Calculations on trigonal PtNiSn2 [P-3m1, #164] with DFT-PBE yield an elastic Debye temperature of 259.7 K.

With DFT-PBE, we obtain for trigonal PbHg2SSe2 [P-3m1, #164] a density of states within about 0.2 eV of the Fermi level of 0.169 states/eV per atom.

Calculations on K2Ni2Nb4O13 [C2/m] with PBE+U yield a net magnetic moment of 0.2 μB/atom.

With SevenNet-0 (machine-learned potential), we obtain for tetragonal PZT 50/50 (Pb2ZrTiO6) [P4/mmm, #123] (remark: without LO-TO splitting) a highest zone-center phonon frequency of 769 cm-1.